Calculated properties

r2SCAN gives an O atom (bonded to 3 Ga; 2.89 Å from the defect) (the higher in coupling of 2 such) at interstitial H (charge -1; as a hydroxyl; nearest metals Ga at 2.3 Å, Zn at 2.4 Å, Ga at 2.6 Å, Ga at 3.1 Å and Zn at 3.2 Å) in Ga-Zn-O in the amorphous phase (Ga:Zn at. ratio 5:1) (remark: such values missed their lab check; a learned potential made the glass; metals trap two of the electrons) a ¹⁷O quadrupolar coupling constant C_Q of 5.65 MHz and a quadrupolar asymmetry parameter η_Q of 0.62.